Calculated properties

crystal & symmetry & system & theory & remark & magnetic moment [μB/atom] \\
\hline
NiGeO$_{3}$ & R$\bar{3}$ & R$\bar{3}$ ordering, 25% unlike pairs & Hartree-Fock & - & 0.40 \\
Rh$_{4}$NiAg$_{5}$ & P3m1 & - & HSE06 & doubtful & 0.28 \\
NbCoSe2 & P-4m2 & +1.2% biaxial strain in the (001) plane & HSEsol & - & 0.18 \\
Ni3In & P63/mmc & - & PBEsol & - & 0.12 \\
Fe5Si & P-3m1 & +1% biaxial strain in the (0001) plane & r2SCAN+rVV10 & - & 2.09 \\
Rh$_{2}$Ni$_{3}$ & I4/mmm & - & vdW-DF-cx & - & 0.22 \\
CeCuPb & P6$_{3}$/mmc & - & TASK & - & 0.36 \\
K$_{2}$MnSe$_{2}$ & Ibam & - & PBEsol & not the ground state & 1.00 \\